Computed values

- trigonal ordered In0.5Al0.5N in P3m1: PW91 hole effective mass m_h* harmonically averaged over directions 0.503 m₀
- tetragonal barium strontium zirconium oxide (Ba2SrZr3O9) in P4/mmm: GGA-PBEsol (remark: doubtful) hole effective mass m_h* harmonically averaged over directions 1.282 m₀
- HfSnSi2O8 in Pmmm: TASK hole effective mass m_h* harmonically averaged over directions 1.729 m₀
- orthorhombic LiSbWO6 in Imma: GGA-PBEsol (remark: doubtful) hole effective mass m_h* harmonically averaged over directions 2.619 m₀
- tetragonal lead titanium tin oxide (Pb2TiSnO6) in P4mm, under uniaxial strain of -2.4% in the [001] direction: LDA hole effective mass m_h* harmonically averaged over directions 0.579 m₀, strain-induced change in total energy 3.342 meV atom⁻¹, uniaxial tensile stress (negative in compression) -3.402 GPa
- W3MoS8 in P-6m2, at 3 GPa: r²SCAN hole effective mass m_h* harmonically averaged over directions 0.559 m₀
- cubic sodium magnesium fluoride: GGA-PBEsol (remark: doubtful) hole effective mass m_h* harmonically averaged over directions 2.610 m₀
- orthorhombic barium strontium titanium oxide (Ba2SrTi3O9) in Cmmm, under uniaxial strain of -2.4% in the [010] direction: GGA-PBE (remark: doubtful) hole effective mass m_h* harmonically averaged over directions 1.210 m₀
- cubic BiBa2SbO6, under biaxial strain of +1.2% in the (001) plane: r²SCAN hole effective mass m_h* harmonically averaged over directions 0.627 m₀, strain-induced change in total energy 3.705 meV atom⁻¹, average in-plane stress (σ_xx + σ_yy)/2 (tensile > 0) 3.340 GPa
- monoclinic Hf2S3O in P21, under biaxial strain of +2.4% in the (001) plane: GGA-PBE hole effective mass m_h* harmonically averaged over directions 0.579 m₀, strain-induced change in total energy 10.91 meV atom⁻¹, average in-plane stress (σ_xx + σ_yy)/2 (tensile > 0) 3.776 GPa
- monoclinic ordered Ga1.5In0.5O3 in Cm: PBE+D3(BJ) (remark: doubtful) hole effective mass m_h* harmonically averaged over directions 0.621 m₀
- orthorhombic zinc germanium nitride, under biaxial strain of +1.5% in the (001) plane: GGA-PBE hole effective mass m_h* harmonically averaged over directions 0.423 m₀
- triclinic cadmium mercury selenide (CdHg5Se6) in P1: GGA-PBEsol hole effective mass m_h* harmonically averaged over directions 0.974 m₀
- hexagonal Hf3Si3N8 in P-6: GGA-PBE hole effective mass m_h* harmonically averaged over directions 3.336 m₀
- rhombohedral ordered Sc0.5In0.5N in R-3m: revTPSS hole effective mass m_h* harmonically averaged over directions 0.408 m₀
- monoclinic Al2Ga4PAs5 in Cm, under biaxial strain of +1.5% in the (100) plane: GGA-PBEsol hole effective mass m_h* harmonically averaged over directions 0.134 m₀, strain-induced change in total energy 4.796 meV atom⁻¹, average in-plane stress (σ_xx + σ_yy)/2 (tensile > 0) 2.336 GPa